Simulation summary

According to r²SCAN+rVV10, Si₂GeC (P-4m2, tetragonal) (remark: doubtful: the cell and its end members may not have kept one structure) has a mixing energy relative to SiGe and SiC in the F-43m structure of 458.4 meV per atom.